We ran DFT (r2SCAN) on AmLi3P2 (space group P-3m1) and found that its mean interband ε2 from 800 to 2500 nm is 8.1.